Simulation summary

non-polar orthorhombic (Pbcn) HfO2 with La on 6.25% of the cation sites, Sc on 6.25% of the cation sites and compensating vacancies on 3.12% of the O sites, stress-free, one quasi-random Hf28La2Sc2O62 cell by r²SCAN (remark: not checked against measurements) => smallest of the three pseudocubic lattice parameters 4.946 angstrom, median of the three pseudocubic lattice parameters 5.242 angstrom, max(apc, bpc, cpc) 5.705 angstrom
monoclinic (P21/c) ZrO2 with Mg on 3.12% of the cation sites and compensating vacancies on 1.56% of the O sites, clamped to the polar phase's (001) plane at -2% biaxial strain, in its own lowest orientation, one quasi-random Zr31MgO63 cell by PBEsol (remark: not checked against measurements) => smallest of the three pseudocubic lattice parameters 4.948 angstrom, median of the three pseudocubic lattice parameters 5.143 angstrom, max(apc, bpc, cpc) 5.377 angstrom